Relaxed structures from a DFT study of these cases:
- B on Si's site with added H near the interface of SiO2 on Si(001) (model 3)
- B on Si's site near the interface of SiO2 on Si(001) (model 3)

They can include metastable forms and reference structures, such as a clean host or a free molecule. Learned potentials proposed many of the starting structures, and made any amorphous part.

A periodic cell (BH7O69Si132, charge -2), relaxed in r2SCAN:
209
Lattice="10.8886 0 0 0 10.8886 0 0.5359 0.1607 30.0152" pbc="T T T"
O 2.797 8.202 0.169
O 8.305 2.713 0.265
Si 1.645 7.109 0.647
Si 4.394 4.121 0.676
Si 3.917 9.322 0.665
Si 1.281 1.3 0.756
Si 7.236 1.574 0.817
Si 7.441 7.399 0.804
Si 9.13 9.116 0.781
Si 9.419 3.781 0.868
Si 2.809 5.419 1.885
Si 2.817 0.041 2.006
Si 8.317 5.539 1.993
Si 0.07 8.218 1.998
Si 5.558 8.222 1.982
Si 5.668 2.788 2.096
Si 8.288 10.858 2.138
Si 10.912 2.62 2.21
Si 4.199 6.776 3.308
Si 4.214 1.398 3.361
Si 1.473 4.093 3.358
Si 6.972 4.203 3.429
Si 9.702 6.803 3.418
Si 1.422 9.581 3.378
Si 6.824 9.579 3.445
Si 9.607 1.287 3.571
Si 2.844 2.749 4.723
Si 2.813 8.166 4.665
Si 8.268 8.177 4.724
Si 5.515 0.056 4.785
Si 8.275 2.782 4.791
Si 0.15 5.439 4.771
Si 5.545 5.494 4.758
Si 0.121 10.854 4.851
Si 1.491 1.378 6.121
Si 6.902 1.411 6.118
Si 4.201 4.109 6.103
Si 1.486 6.824 6.119
Si 6.933 6.828 6.131
Si 4.157 9.526 6.069
Si 9.67 4.105 6.156
Si 9.625 9.488 6.156
Si 8.284 0.058 7.431
Si 5.516 8.195 7.425
Si 11.019 2.719 7.486
Si 5.553 2.754 7.469
Si 2.86 5.468 7.468
Si 8.32 5.493 7.503
Si 10.962 8.119 7.512
Si 2.832 10.884 7.455
Si 6.717 9.757 8.671
Si 4.17 1.396 8.788
Si 1.492 4.095 8.82
Si 6.943 4.102 8.816
Si 4.23 6.818 8.848
Si 1.458 9.52 8.807
Si 9.654 1.35 8.852
Si 9.59 6.853 8.98
H 7.734 8.646 9.535
Si 5.487 0.098 10.173
Si 2.85 2.744 10.159
Si 8.287 2.728 10.191
Si 11.017 5.423 10.153
Si 5.654 5.496 10.185
Si 2.837 8.181 10.175
Si 10.965 10.81 10.19
B 8.505 7.923 10.299
Si 7.15 6.881 11.428
Si 9.54 9.302 11.387
Si 1.501 1.32 11.49
Si 4.272 4.098 11.511
Si 9.689 4.074 11.547
Si 1.506 6.75 11.519
Si 4.201 9.571 11.524
Si 6.887 1.382 11.55
Si 5.656 8.192 12.731
Si 8.236 10.762 12.724
Si 11.068 2.678 12.84
Si 10.951 8.074 12.803
Si 2.932 5.435 12.869
Si 8.329 5.455 12.892
Si 2.85 10.912 12.925
Si 5.567 2.771 12.964
Si 9.607 1.248 14.005
Si 4.333 6.881 14.143
Si 1.435 9.412 14.097
Si 1.58 4.034 14.201
Si 6.894 9.511 14.217
Si 6.985 4.148 14.312
Si 9.68 6.769 14.313
Si 4.205 1.401 14.355
Si 10.89 10.72 15.357
Si 8.389 2.63 15.462
Si 2.847 8.15 15.464
Si 11.118 5.37 15.564
Si 5.779 5.74 15.625
Si 8.269 8.175 15.611
Si 5.593 10.89 15.641
Si 3.057 2.961 15.737
O 1.062 0.845 16.101
Si 10.107 3.618 16.727
Si 4.229 4.62 16.842
Si 4.013 9.611 16.85
Si 7.28 1.137 16.886
Si 1.811 6.548 16.851
Si 9.402 9.739 16.874
Si 0.822 1.997 17.208
O 2.339 2.588 17.234
Si 6.92 7.122 17.233
O 3.028 5.599 17.421
O 8.353 10.893 17.428
H 3.102 10.528 17.594
O 5.022 4.007 18.138
H 9.677 3.982 18.092
O 6.774 1.994 18.196
O 1.088 7.208 18.167
O 9.99 8.988 18.225
Si 5.382 8.524 18.354
O 11.202 1.23 18.551
Si 6.325 3.397 18.857
O 7.565 4.451 18.92
O 9.575 6.423 18.95
Si 10.63 7.666 18.916
Si 7.99 6.023 19.11
O 5.991 9.802 19.234
O 4.767 7.514 19.521
Si 10.919 1.227 20.128
O 5.862 3.098 20.369
O 11.06 8.105 20.423
O 9.33 1.168 20.509
O 0.667 2.581 20.714
O 7.728 6.323 20.715
Si 5.654 10.386 20.705
O 0.696 10.758 20.736
O 4.664 0.774 20.755
O 3.266 2.954 21
Si 4.566 7.659 21.121
Si 4.73 2.329 21.211
O 1.597 4.948 21.419
Si 10.933 9.412 21.363
O 7.035 10.882 21.367
O 3.042 7.253 21.489
O 4.922 9.191 21.538
Si 8.596 0.227 21.616
Si 1.799 3.328 21.576
O 9.349 9.682 21.616
O 5.52 6.674 21.973
Si 7.019 6.108 22.157
Si 2.334 6.066 22.326
O 6.986 4.549 22.629
O 5.214 2.513 22.752
O 0.775 9.152 22.775
O 8.756 0.914 23.066
O 1.572 2.81 23.088
O 3.476 5.246 23.132
O 1.338 6.688 23.432
O 7.718 6.952 23.359
Si 6.207 3.489 23.585
H 2.01 3.242 23.828
Si 0.661 8.058 23.954
O 10.016 7.742 24.271
O 7.22 2.551 24.424
Si 8.097 1.193 24.506
O 5.341 4.339 24.661
Si 3.928 5.112 24.668
Si 8.574 7.213 24.709
O 7.18 10.802 24.943
O 2.75 4.213 25.336
O 4.065 6.568 25.339
O 1.364 8.619 25.277
O 9.325 1.438 25.528
O 8.717 5.814 25.528
O 7.939 8.363 25.669
O 5.426 8.833 25.754
H 2.827 10.588 25.885
Si 6.875 9.558 25.951
O 0.757 2.699 26.171
Si 4.537 7.654 26.45
Si 2.13 9.428 26.453
Si 2.034 3.572 26.642
Si 10.155 2.237 26.658
O 9.346 3.609 26.985
Si 8.967 5.191 27.008
O 3.227 8.38 27.068
O 3.119 2.618 27.355
O 5.29 4.15 27.435
O 6.925 10.185 27.447
O 1.624 4.787 27.61
O 5.393 6.828 27.555
O 1.063 9.949 27.551
O 10.186 6.028 27.698
O 5.368 1.44 27.759
O 7.597 5.365 27.837
O 10.349 1.19 27.88
Si 4.569 2.817 28.046
Si 6.016 5.44 28.132
Si 6.143 0.227 28.531
Si 0.569 5.528 28.592
Si 11.019 10.772 28.597
O 9.907 9.765 29.209
O 1.367 6.725 29.317
O 5.083 10.181 29.319
H 7.685 7.327 29.383
O 7.2 0.933 29.515
O 4.417 3.119 29.623
O 10.881 4.439 29.622
O 5.762 5.353 29.728
H 2.343 2.421 29.796
O 0.99 0.356 29.868

A periodic cell (BH7O69Si132, charge -1, net moment 1 μB), relaxed in r2SCAN:
209
Lattice="10.8886 0 0 0 10.8886 0 0.5359 0.1607 30.0152" pbc="T T T"
O 2.798 8.203 0.158
O 8.307 2.716 0.253
Si 1.644 7.111 0.623
Si 3.918 9.324 0.643
Si 1.278 1.302 0.734
Si 4.389 4.118 0.652
Si 7.236 1.576 0.792
Si 9.42 3.787 0.846
Si 7.435 7.4 0.78
Si 9.126 9.119 0.761
Si 2.807 5.422 1.868
Si 2.817 0.046 1.986
Si 8.312 5.541 1.975
Si 0.072 8.219 1.981
Si 5.559 8.223 1.966
Si 5.665 2.787 2.075
Si 8.287 10.864 2.121
Si 10.916 2.628 2.194
Si 4.215 1.399 3.345
Si 1.474 4.098 3.343
Si 4.197 6.78 3.292
Si 6.971 4.197 3.409
Si 9.701 6.803 3.399
Si 1.427 9.584 3.358
Si 6.828 9.578 3.429
Si 9.61 1.292 3.552
Si 2.845 2.75 4.713
Si 5.549 5.492 4.747
Si 2.806 8.166 4.655
Si 8.267 8.179 4.716
Si 5.519 0.054 4.78
Si 8.278 2.787 4.781
Si 0.149 5.444 4.764
Si 0.123 10.857 4.84
Si 1.489 1.384 6.11
Si 6.902 1.422 6.109
Si 4.2 4.11 6.094
Si 9.666 4.113 6.149
Si 1.482 6.83 6.114
Si 6.931 6.83 6.119
Si 4.145 9.53 6.06
Si 9.625 9.492 6.145
Si 8.287 0.061 7.43
Si 5.512 8.192 7.419
Si 11.018 2.725 7.485
Si 5.553 2.761 7.471
Si 2.856 5.471 7.467
Si 8.314 5.498 7.507
Si 10.961 8.126 7.517
Si 2.824 10.89 7.456
Si 6.72 9.751 8.655
Si 4.168 1.401 8.789
Si 1.493 4.096 8.821
Si 6.942 4.104 8.822
Si 4.229 6.819 8.847
Si 1.459 9.523 8.811
Si 9.655 1.354 8.853
Si 9.588 6.858 8.985
H 7.718 8.656 9.554
Si 5.492 0.095 10.174
Si 2.85 2.745 10.172
Si 8.29 2.732 10.199
Si 11.019 5.426 10.164
Si 5.654 5.497 10.198
Si 2.837 8.182 10.182
Si 10.967 10.812 10.201
B 8.495 7.935 10.31
Si 7.147 6.884 11.443
Si 9.538 9.307 11.399
Si 1.503 1.321 11.505
Si 4.272 4.098 11.524
Si 1.509 6.753 11.528
Si 4.204 9.568 11.53
Si 6.891 1.383 11.553
Si 9.693 4.073 11.559
Si 8.233 10.765 12.745
Si 10.956 8.076 12.818
Si 5.656 8.194 12.754
Si 11.069 2.679 12.86
Si 2.93 5.436 12.888
Si 8.331 5.451 12.909
Si 2.854 10.91 12.941
Si 5.572 2.768 12.978
Si 9.604 1.252 14.024
Si 1.437 9.413 14.114
Si 1.577 4.039 14.22
Si 4.331 6.882 14.162
Si 6.894 9.514 14.237
Si 6.986 4.146 14.329
Si 9.68 6.771 14.327
Si 4.208 1.402 14.37
Si 10.893 10.723 15.375
Si 8.39 2.634 15.488
Si 2.845 8.151 15.484
Si 11.114 5.373 15.586
Si 5.781 5.743 15.642
Si 8.273 8.181 15.628
Si 5.591 10.891 15.661
Si 3.057 2.962 15.754
O 1.067 0.862 16.093
Si 10.111 3.618 16.752
Si 7.278 1.138 16.908
Si 4.229 4.621 16.858
Si 1.809 6.55 16.871
Si 4.01 9.614 16.867
Si 9.407 9.743 16.897
Si 0.827 1.994 17.224
O 2.343 2.588 17.247
Si 6.923 7.124 17.247
O 3.027 5.6 17.43
O 8.354 10.895 17.438
H 3.094 10.535 17.601
O 5.023 4.005 18.147
H 9.68 3.982 18.116
O 6.769 1.993 18.212
O 1.088 7.213 18.181
O 9.99 8.987 18.241
Si 5.382 8.526 18.367
O 11.205 1.207 18.549
Si 6.323 3.398 18.874
O 7.565 4.45 18.92
Si 10.63 7.665 18.936
O 9.576 6.42 18.95
Si 7.993 6.02 19.121
O 5.991 9.805 19.237
O 4.766 7.51 19.522
Si 10.921 1.217 20.131
O 5.859 3.104 20.383
O 11.056 8.1 20.441
O 9.332 1.156 20.503
O 0.669 2.578 20.698
O 7.729 6.322 20.719
Si 5.655 10.385 20.714
O 0.701 10.752 20.744
O 4.668 0.775 20.76
O 3.265 2.949 21.007
Si 4.562 7.655 21.125
Si 4.728 2.327 21.224
O 1.593 4.944 21.413
Si 10.937 9.41 21.381
O 7.039 10.873 21.372
O 3.038 7.249 21.485
O 4.921 9.187 21.538
Si 8.599 0.225 21.62
Si 1.793 3.325 21.573
O 9.354 9.682 21.634
O 5.517 6.667 21.97
Si 7.016 6.104 22.161
Si 2.333 6.06 22.322
O 6.988 4.546 22.63
O 5.215 2.509 22.763
O 0.784 9.148 22.788
O 8.757 0.93 23.061
O 1.553 2.804 23.082
O 3.479 5.238 23.12
O 1.346 6.679 23.436
O 7.709 6.954 23.36
Si 6.209 3.489 23.591
H 2.006 3.224 23.82
Si 0.663 8.046 23.959
O 10.018 7.725 24.263
O 7.221 2.554 24.435
Si 8.098 1.195 24.503
O 5.344 4.344 24.663
Si 3.929 5.112 24.657
Si 8.574 7.207 24.704
O 7.184 10.799 24.933
O 2.751 4.21 25.324
O 4.06 6.569 25.33
O 1.353 8.6 25.294
O 9.325 1.431 25.529
O 8.708 5.806 25.522
O 7.948 8.36 25.668
O 5.433 8.83 25.738
Si 6.881 9.553 25.936
H 2.82 10.582 25.864
O 0.756 2.697 26.166
Si 4.541 7.655 26.434
Si 2.133 9.424 26.446
Si 2.035 3.57 26.627
Si 10.155 2.235 26.652
O 9.347 3.606 26.988
Si 8.964 5.187 27
O 3.238 8.385 27.064
O 3.119 2.614 27.344
O 5.292 4.147 27.427
O 6.928 10.179 27.436
O 5.398 6.828 27.542
O 1.631 4.784 27.602
O 1.081 9.953 27.558
O 5.372 1.44 27.747
O 10.185 6.027 27.687
O 7.601 5.362 27.843
O 10.353 1.192 27.881
Si 4.569 2.815 28.028
Si 6.018 5.44 28.116
Si 6.147 0.225 28.509
Si 0.572 5.529 28.57
Si 11.021 10.771 28.587
O 9.906 9.759 29.194
O 1.365 6.73 29.301
O 5.087 10.185 29.308
H 7.68 7.33 29.36
O 7.204 0.928 29.5
O 4.414 3.112 29.611
O 10.891 4.447 29.615
O 5.754 5.356 29.717
H 2.335 2.414 29.764
O 0.969 0.35 29.88

A periodic cell (BH7O69Si132, charge -1, net moment 1 μB), relaxed in r2SCAN:
209
Lattice="10.8886 0 0 0 10.8886 0 0.5359 0.1607 30.0152" pbc="T T T"
O 2.812 8.185 0.164
O 8.316 2.7 0.261
Si 1.659 7.094 0.632
Si 1.292 1.285 0.747
Si 4.408 4.106 0.662
Si 3.932 9.306 0.651
Si 7.249 1.557 0.801
Si 7.457 7.376 0.808
Si 9.148 9.102 0.786
Si 9.43 3.769 0.856
Si 2.822 5.406 1.876
Si 2.832 0.025 2
Si 8.329 5.511 2.005
Si 0.101 8.201 2.006
Si 5.574 8.207 1.977
Si 5.678 2.766 2.087
Si 8.3 10.848 2.135
Si 10.925 2.61 2.203
Si 1.486 4.08 3.348
Si 4.215 6.76 3.304
Si 4.228 1.379 3.361
Si 6.987 4.151 3.441
Si 9.716 6.788 3.414
Si 1.466 9.561 3.39
Si 6.842 9.562 3.444
Si 9.629 1.271 3.565
Si 2.85 2.731 4.722
Si 2.853 8.148 4.7
Si 8.282 8.168 4.732
Si 5.535 0.037 4.801
Si 8.293 2.734 4.825
Si 0.163 5.427 4.771
Si 5.561 5.466 4.754
Si 0.145 10.84 4.852
Si 1.5 1.367 6.128
Si 4.207 4.088 6.098
Si 1.498 6.808 6.122
Si 6.93 6.818 6.118
Si 4.208 9.505 6.119
Si 6.919 1.364 6.169
Si 9.677 4.098 6.158
Si 9.637 9.498 6.158
Si 5.563 2.746 7.475
Si 11.02 2.714 7.496
Si 2.865 5.454 7.469
Si 8.31 5.487 7.495
Si 10.967 8.109 7.505
Si 5.611 8.192 7.505
Si 8.266 10.85 7.527
Si 2.853 10.876 7.463
H 0.234 10.804 8.485
Si 4.227 1.348 8.799
Si 1.483 4.103 8.819
Si 6.927 4.116 8.82
Si 4.238 6.807 8.834
Si 1.481 9.494 8.802
Si 9.608 1.386 8.857
Si 9.508 6.926 8.957
Si 7.059 9.391 8.969
Si 10.975 5.469 10.141
B 8.28 8.144 10.105
Si 5.595 10.878 10.141
Si 2.879 2.733 10.154
Si 8.247 2.766 10.204
Si 5.639 5.501 10.186
Si 2.867 8.153 10.187
Si 10.947 10.838 10.195
Si 9.451 9.318 11.317
Si 7.108 6.968 11.36
Si 1.51 1.346 11.484
Si 6.861 1.391 11.541
Si 4.264 4.107 11.517
Si 9.669 4.105 11.538
Si 1.491 6.76 11.51
Si 4.202 9.585 11.517
Si 5.629 8.207 12.746
Si 8.224 10.796 12.727
Si 11.049 2.703 12.828
Si 8.305 5.513 12.847
Si 10.912 8.099 12.753
Si 2.909 5.445 12.871
Si 2.843 10.921 12.919
Si 5.552 2.775 12.969
Si 9.597 1.275 14.005
Si 4.308 6.892 14.149
Si 1.399 9.432 14.066
Si 1.562 4.046 14.202
Si 6.883 9.528 14.215
Si 6.972 4.186 14.281
Si 9.659 6.797 14.292
Si 4.187 1.413 14.362
Si 8.369 2.666 15.449
Si 2.809 8.17 15.447
Si 10.878 10.742 15.355
Si 11.092 5.389 15.553
Si 5.763 5.755 15.623
Si 8.256 8.198 15.611
Si 5.574 10.899 15.644
Si 3.036 2.973 15.744
O 1.055 0.866 16.09
Si 10.091 3.634 16.724
Si 4.21 4.636 16.841
Si 1.785 6.567 16.839
Si 3.985 9.619 16.844
Si 7.258 1.163 16.876
Si 9.388 9.764 16.875
Si 0.804 2.007 17.211
O 2.318 2.607 17.237
Si 6.905 7.137 17.228
O 3.008 5.623 17.4
O 8.344 10.929 17.408
H 3.078 10.545 17.581
O 4.997 4.027 18.138
H 9.656 4.004 18.085
O 1.065 7.232 18.148
O 6.748 2.018 18.179
O 9.97 9.011 18.223
Si 5.359 8.531 18.349
O 11.18 1.231 18.541
Si 6.302 3.416 18.856
O 7.544 4.467 18.903
O 9.558 6.441 18.928
Si 10.612 7.685 18.912
Si 7.977 6.035 19.106
O 5.967 9.814 19.215
O 4.758 7.514 19.511
Si 10.908 1.229 20.125
O 5.845 3.111 20.365
O 11.049 8.113 20.415
O 9.321 1.167 20.503
O 4.66 0.78 20.748
O 0.66 2.585 20.697
O 7.725 6.326 20.709
Si 5.643 10.39 20.697
O 0.69 10.761 20.728
O 3.256 2.952 21.01
Si 4.56 7.658 21.115
Si 4.722 2.332 21.214
O 1.589 4.948 21.417
Si 10.929 9.416 21.362
O 7.03 10.874 21.352
O 3.039 7.247 21.481
O 4.914 9.192 21.525
Si 8.589 0.226 21.612
Si 1.785 3.329 21.575
O 9.346 9.683 21.617
O 5.519 6.676 21.965
Si 7.016 6.107 22.154
Si 2.334 6.062 22.324
O 6.984 4.548 22.623
O 5.22 2.507 22.75
O 0.777 9.149 22.769
O 8.745 0.916 23.059
O 1.541 2.808 23.083
O 3.476 5.239 23.125
O 1.347 6.688 23.435
O 7.719 6.948 23.354
Si 6.21 3.486 23.584
H 1.992 3.228 23.823
Si 0.664 8.057 23.95
O 10.021 7.735 24.266
O 7.221 2.551 24.428
Si 8.095 1.19 24.503
O 5.343 4.335 24.66
Si 3.928 5.103 24.66
Si 8.58 7.205 24.701
O 7.18 10.797 24.94
O 2.753 4.199 25.33
O 4.062 6.557 25.338
O 1.363 8.623 25.275
O 9.326 1.427 25.526
O 8.723 5.805 25.521
O 7.945 8.353 25.665
O 5.431 8.823 25.749
Si 6.88 9.546 25.94
H 2.832 10.586 25.889
O 0.762 2.681 26.178
Si 4.54 7.645 26.442
Si 2.136 9.423 26.448
Si 2.041 3.558 26.636
Si 10.157 2.224 26.655
O 9.353 3.599 26.988
Si 8.973 5.181 26.999
O 3.232 8.373 27.065
O 3.128 2.606 27.354
O 5.3 4.139 27.433
O 6.935 10.168 27.442
O 1.637 4.772 27.61
O 5.396 6.82 27.553
O 1.075 9.939 27.558
O 10.193 6.017 27.694
O 5.382 1.43 27.757
O 7.606 5.36 27.836
O 10.345 1.176 27.883
Si 4.58 2.806 28.036
Si 6.024 5.433 28.121
Si 6.156 0.213 28.518
Si 0.577 5.517 28.579
Si 11.024 10.76 28.593
O 9.921 9.745 29.219
O 1.371 6.716 29.314
O 5.097 10.171 29.316
H 7.711 7.301 29.387
O 7.216 0.91 29.509
O 4.431 3.103 29.62
O 10.895 4.435 29.622
O 5.771 5.344 29.724
H 2.362 2.406 29.792
O 0.987 0.347 29.874

A periodic cell (BH7O69Si132), relaxed in r2SCAN:
209
Lattice="10.8886 0 0 0 10.8886 0 0.5359 0.1607 30.0152" pbc="T T T"
O 8.315 2.71 0.248
O 2.806 8.196 0.155
Si 4.396 4.113 0.638
Si 1.651 7.104 0.609
Si 3.926 9.319 0.628
Si 1.28 1.293 0.722
Si 7.244 1.568 0.776
Si 9.429 3.78 0.835
Si 7.444 7.388 0.777
Si 9.134 9.11 0.754
Si 2.813 5.415 1.856
Si 2.825 0.04 1.972
Si 8.32 5.527 1.972
Si 0.084 8.211 1.974
Si 5.565 8.215 1.954
Si 5.672 2.779 2.061
Si 8.294 10.857 2.109
Si 10.924 2.622 2.185
Si 4.221 1.395 3.33
Si 1.48 4.093 3.331
Si 4.206 6.771 3.279
Si 1.445 9.576 3.35
Si 6.977 4.176 3.404
Si 9.711 6.794 3.386
Si 6.835 9.572 3.415
Si 9.62 1.282 3.539
Si 2.85 2.745 4.699
Si 5.553 5.478 4.732
Si 2.819 8.154 4.653
Si 8.273 8.173 4.697
Si 5.524 0.049 4.766
Si 8.291 2.77 4.78
Si 0.157 5.439 4.753
Si 0.137 10.852 4.826
Si 1.493 1.386 6.097
Si 6.898 1.415 6.107
Si 4.201 4.105 6.082
Si 9.671 4.111 6.14
Si 1.486 6.824 6.106
Si 6.937 6.823 6.094
Si 4.147 9.536 6.054
Si 9.634 9.484 6.121
Si 8.314 0.05 7.428
Si 5.514 8.167 7.409
Si 2.82 10.89 7.449
Si 0.134 2.725 7.477
Si 5.556 2.764 7.465
Si 2.856 5.463 7.46
Si 8.307 5.492 7.495
Si 10.97 8.13 7.504
Si 6.761 9.704 8.666
Si 4.173 1.397 8.778
Si 1.492 4.096 8.818
Si 6.943 4.103 8.819
Si 4.22 6.813 8.847
Si 1.461 9.523 8.808
Si 9.662 1.363 8.855
Si 9.576 6.871 8.959
H 7.614 8.691 9.589
Si 5.503 0.084 10.184
Si 2.856 2.739 10.18
Si 8.291 2.738 10.199
Si 11.011 5.436 10.169
Si 5.648 5.492 10.196
Si 2.832 8.181 10.181
Si 10.976 10.82 10.2
B 8.473 7.962 10.311
Si 7.122 6.889 11.45
Si 9.531 9.337 11.403
Si 1.505 1.323 11.513
Si 4.27 4.097 11.531
Si 1.507 6.756 11.53
Si 4.197 9.563 11.533
Si 6.896 1.392 11.556
Si 9.693 4.074 11.561
Si 10.948 8.074 12.817
Si 5.646 8.201 12.772
Si 8.226 10.778 12.764
Si 11.07 2.683 12.867
Si 2.925 5.438 12.893
Si 8.336 5.456 12.91
Si 2.856 10.912 12.948
Si 5.57 2.768 12.986
Si 9.601 1.263 14.035
Si 1.429 9.419 14.112
Si 1.573 4.043 14.228
Si 4.322 6.882 14.172
Si 6.981 4.156 14.331
Si 9.676 6.777 14.335
Si 6.891 9.518 14.251
Si 4.207 1.404 14.38
Si 10.891 10.731 15.381
Si 8.386 2.646 15.495
Si 2.834 8.155 15.485
Si 11.109 5.375 15.593
Si 5.779 5.75 15.649
Si 8.27 8.187 15.638
Si 5.585 10.893 15.672
Si 3.055 2.966 15.761
O 1.068 0.875 16.082
Si 10.11 3.62 16.763
Si 7.271 1.145 16.915
Si 4.227 4.625 16.866
Si 1.803 6.555 16.877
Si 4 9.615 16.872
Si 9.408 9.75 16.906
Si 0.826 1.992 17.231
O 2.341 2.591 17.249
Si 6.921 7.128 17.254
O 3.024 5.606 17.426
O 8.354 10.905 17.433
H 3.081 10.54 17.593
O 5.021 4.009 18.149
H 9.677 3.99 18.123
O 6.763 1.999 18.211
O 1.084 7.222 18.179
O 9.988 8.992 18.243
Si 5.376 8.528 18.374
O 11.202 1.193 18.543
Si 6.32 3.403 18.883
O 7.563 4.454 18.911
O 9.574 6.425 18.943
Si 10.627 7.67 18.945
Si 7.995 6.019 19.127
O 5.983 9.812 19.229
O 4.767 7.507 19.521
Si 10.926 1.212 20.132
O 5.859 3.11 20.388
O 11.056 8.102 20.445
O 9.337 1.154 20.499
O 0.678 2.579 20.676
O 7.73 6.32 20.719
Si 5.656 10.388 20.715
O 0.708 10.75 20.744
O 4.672 0.778 20.758
O 3.267 2.95 21.011
Si 4.564 7.654 21.128
Si 4.729 2.328 21.231
O 1.595 4.946 21.407
Si 10.943 9.412 21.389
O 7.045 10.869 21.362
O 3.04 7.247 21.482
O 4.923 9.187 21.533
Si 8.603 0.226 21.621
Si 1.792 3.326 21.567
O 9.361 9.684 21.639
O 5.521 6.667 21.969
Si 7.018 6.101 22.165
Si 2.336 6.056 22.321
O 6.991 4.543 22.63
O 5.222 2.505 22.767
O 0.792 9.145 22.793
O 8.755 0.937 23.057
O 1.536 2.803 23.072
O 3.483 5.233 23.116
O 1.353 6.676 23.437
O 7.716 6.952 23.358
Si 6.214 3.487 23.596
H 1.988 3.218 23.814
Si 0.67 8.041 23.962
O 10.025 7.718 24.265
O 7.225 2.554 24.443
Si 8.099 1.193 24.502
O 5.348 4.344 24.665
Si 3.93 5.107 24.653
Si 8.581 7.202 24.702
O 7.187 10.794 24.925
O 2.755 4.2 25.319
O 4.056 6.562 25.331
O 1.357 8.594 25.299
O 9.326 1.42 25.532
O 8.71 5.799 25.521
O 7.954 8.354 25.667
O 5.437 8.823 25.73
Si 6.885 9.546 25.924
H 2.822 10.582 25.862
O 0.759 2.687 26.163
Si 4.545 7.651 26.428
Si 2.142 9.421 26.444
Si 10.159 2.227 26.648
Si 2.039 3.561 26.619
O 9.354 3.599 26.991
Si 8.967 5.178 26.995
O 3.248 8.386 27.066
O 3.12 2.607 27.345
O 5.293 4.144 27.427
O 6.933 10.171 27.428
O 5.404 6.826 27.538
O 1.636 4.776 27.597
O 1.094 9.946 27.566
O 5.379 1.437 27.744
O 10.185 6.02 27.689
O 7.606 5.353 27.845
O 10.359 1.187 27.884
Si 4.572 2.81 28.021
Si 6.022 5.438 28.107
Si 6.155 0.219 28.495
Si 0.577 5.523 28.559
Si 11.025 10.763 28.582
O 9.911 9.747 29.193
O 1.37 6.725 29.295
O 5.095 10.181 29.302
H 7.692 7.312 29.359
O 7.212 0.915 29.494
O 4.417 3.104 29.609
O 10.906 4.446 29.618
H 2.337 2.402 29.749
O 5.758 5.355 29.713
O 0.96 0.337 29.891
